Calculated properties

compound & symmetry & case & functional & remark & result \\
\hline
HgZnTe$_{2}$ (010) surface & Pna2$_{1}$, orthorhombic & 8.9 Å slab & DFT-HSE06 & - & surface energy γ 0.2 J/m² \\
Ba$_{2}$RhNi$_{2}$ & R-3m, rhombohedral & - & TM & doubtful: it includes the strain energy of another functional's geometry & formation energy from the elements 0.0 eV per atom \\
Zr4AgAu3Zn8 & Imm2 & - & HSEsol & doubtful: it includes the strain energy of another functional's geometry & excess enthalpy over a mechanical mixture of Cmcm ZrAuZn$_{2}$ and Cmcm ZrAgZn$_{2}$ 1.275 meV per atom \\
Zr$_{3}$Ni$_{4}$Si$_{2}$ (10-10) surface & P-62m, hexagonal & 21.8 Å slab & r2SCAN+rVV10 & - & vacuum work function 3.9 eV \\
Sc$_{2}$Pd$_{3}$Al (10-10) surface & P-3m1, trigonal & 11.7 Å slab & DFT-HSE06 & doubtful: it includes the strain energy of another functional's geometry & surface energy γ 1.5 J/m² \\
Cd3ZnS3Te & P3m1 & - & DFT-HSE06 & - & calculated E$_{gap}$ 0.6 eV \\
TaW$_{3}$Si$_{8}$ & C2/m, monoclinic & - & DFT-r2SCAN & - & volume per atom 14 Å³/atom \\
KAgInCl6 & C2 & (100) surface, 10.4 Å film & DFT-r2SCAN & - & vacuum work function 6.7 eV \\
copper aluminum diselenide (101) surface & P4$_{2}$/m, tetragonal & 12.5 Å slab & PBEsol+D3(BJ) & - & conduction band minimum below the vacuum level 3.6 eV \\
MnAgAl2 & P4/mmm & (110) surface, 7.9 Å film & DFT (LDA) & - & vacuum work function 4.6 eV \\
Pd$_{2}$AuCu$_{3}$ & P4/mmm, tetragonal & $\mathrm{Fe_{Pd}}$ defect, 1 out of 8 & DFT-PBEsol & - & substitution energy 1.1 eV \\
MgPd$_{2}$Zn (110) surface & P4/mmm, tetragonal & 8.3 Å slab & DFT-r2SCAN & - & vacuum work function 4.2 eV \\
SrMoWS$_{6}$ & C2, monoclinic & - & r2SCAN0 & doubtful: it includes the strain energy of another functional's geometry & excess enthalpy over a mechanical mixture of C2/m SrW$_{2}$S$_{6}$ and C2/m SrMo$_{2}$S$_{6}$ -2.395 meV per atom \\
Pt$_{6}$PdSn & P4/mmm, tetragonal & neutral $\mathrm{Va_{Sn}}$ defect, supercell size: 32 atoms, reference: pure elements & DFT-r2SCAN & - & formation energy E$_{f}$ 2.1 eV \\
Ag$_{2}$Cu$_{3}$ & - & (101)-cut slab, thickness of about 8 Å, with substitution of the outermost Ag by Ti & HSE12 & - & net magnetization 0.3 μB per atom \\
Rb$_{2}$LiCrI$_{6}$ (10-10) surface & P-3m1, trigonal & 6.8 Å slab & DFT-PBEsol & - & conduction band minimum below the vacuum level 4.0 eV \\